{"compound": "Sc3Ir2Zn3", "space_group": "P-62m", "method": "DFT (r2SCAN)", "electrons per atom (filled shells, Sc 3d)": 2.0, "band centre from the Fermi level (filled shells, Sc 3d) [eV]": -2.47, "electrons per atom (filled shells, Ir 5d)": 8.3, "band centre from the Fermi level (filled shells, Ir 5d) [eV]": -2.87, "electrons per atom (filled shells, Zn 3d)": 10, "band centre from the Fermi level (filled shells, Zn 3d) [eV]": -7.42}
{"compound": "Mg2Pt3Al", "space_group": "Cmmm", "method": "DFT (r2SCAN)", "field gradient Vzz (Al) [×10²¹ V/m²]": -0.39, "field gradient's asymmetry (Al)": 0.43, "quadrupole coupling size (Al) [MHz]": 1.39, "highest NQR line (Al) [MHz]": 0.403}
{"compound": "CsAg2CeCl6", "space_group": "R-3", "method": "r²SCAN+U", "band centre from the valence band top (filled shells, Ce 4f) [eV]": -0.19, "electrons per atom (filled shells, Cl 3p)": 5.5, "band centre from the valence band top (filled shells, Cl 3p) [eV]": -3.18}
{"compound": "AsSeCl", "space_group": "P3m1", "method": "r²SCAN+rVV10 shifted to the HSE06 gap", "refractive index at long wavelengths": 3.20, "electronic permittivity": 10.2, "refractive index at 589 nm": 3.86, "birefringence at long wavelengths": 0.390, "birefringence at 589 nm": 0.750, "onset of direct absorption at 1 per μm [eV]": 1.81}